AuBr (gold monobromide) (P4$_{2}$/ncm, No. 138), -3% uniaxial strain along [100] / PBE0@PBE / calculated band gap 3.11 eV